Formula & Case & Method & Remark & Result \\
\hline
N replacing O in the W(110) / a-HfO2 / W(110) stack with 6.2 O atoms per nm² in excess & 1.3 Å from the outermost atomic plane of the electrode at interface 1, coordinated by 1 Hf and 2 W, 8.8×10¹³ cm⁻² & GGA-PBEsol & one site in one model & change in the electrode's Bader electron count caused by the defect -0.32; charge state of the N atom by Bader charge partitioning -1.46 e \\
hydroxyl-covered (111) facet of bixbyite-structured In2O3 carrying 3.4 bridged OH groups per square nanometer, after taking up 3.4 HCl per square nanometer & reaction HCl(g) → HCl(surface, split or whole), 1.78 nm^2 surface supercell & RPBE//r2SCAN+rVV10 & not checked against measurements; a rebuilt layer, which a real surface needn't reach & coverage-averaged reaction energy, 0 → this coverage -0.94 eV; avg. reaction energy, initial coverage 2.3 nm⁻², final coverage as stated -0.69 eV \\